DFT results

Formula	Symmetry	Functional	Remark	Result
Cs2 I6 In1 Li1	P4/mmm	MACE-MPA-0 (machine-learned potential)	doubtful: it relaxed to a cell whose proportions differ from the given one's by over 8%; without LO-TO splitting	highest-frequency Γ mode without LO–TO splitting 166 cm^-1
Fe2 O6 Pb1 Sn1	Fm-3m	PBE	-	total magnetic moment per atom 0.67 μB per atom